Simulation summary

With GGA-PBE, we obtain for an atomically thin sheet of ScFeCl6 an electron affinity of 6.50 eV.
With LDA, we obtain for an atomically thin sheet of As2Se3 an electron affinity of 3.80 eV.
Calculations on a sheet of MoS3 with LDA yield an electron affinity of 5.42 eV.
Calculations on an atomically thin sheet of BiSbTe3 with WC yield an electron affinity of 4.40 eV.
With WC, we obtain for an atomically thin sheet of AsI3 an electron affinity of 3.89 eV.
Calculations on an atomically thin sheet of As2Te3 (+4.8% biaxial strain in its plane) with WC yield an electron affinity of 4.64 eV.
With WC, we obtain for an atomically thin sheet of HfO2 an electron affinity of 3.39 eV.
Calculations on a sheet of HgPSeS2 with HSE06@PBE yield an electron affinity of 3.83 eV.